Simulation summary

cubic Y2O3 (space group Ia-3), vacancy of O, charge +2 by DFT (r2SCAN) => q_Bader(Y) averaged over 3 atoms 2.5 Å from the defect center 2.14 e, net atomic charge from Bader analysis for one Y atom 2.6 Å from the center of the defect 2.16 e, q_Bader(O) averaged over 2 atoms 2.7 Å from the defect center -1.48 e, q_Bader(O) averaged over 2 atoms 2.8 Å from the defect center -1.48 e, net atomic charge from Bader analysis for one O atom 2.9 Å from the center of the defect -1.47 e, q_Bader(O) averaged over 4 atoms 3.5 Å from the defect center -1.46 e